DFT results

At the LAK on r²SCAN geometries level, an In atom (bonded to 6 O; 3.67 Å from the defect) at an O vacancy holding two H (charge 0; as two H on metals; the missing O was bonded to 3 In and 1 Zn; nearest metals Zn at 1.9 Å, In at 2.1 Å, In at 2.2 Å, In at 2.8 Å and In at 3.0 Å) in amorphous In-Zn oxide (In:Zn = 1:1) (remark: such values missed their lab check, which had only other elements; a learned potential made the glass) shows a quadrupole coupling C_Q of ¹¹⁵In of -138 MHz.
At the LC-ωPBE-D3(BJ)/SMD//B3LYP-D4 level, the reaction of the HF2⁻ anion with Si(OH)2F–OSiH3 (model compound for SiO2) that cleaves the Si–O linkage in water (4 extra explicit H2O, [etchant] = 1 M, associative pathway) (remark: this method missed its lab check) shows a Gibbs energy barrier at 25 °C (largest rise from the reactants or any minimum reached first) of 37.2 kJ/mol and a log10 of the Eyring rate per bond in s⁻¹ (25 °C, 1 mol/L of etchant) of 6.3.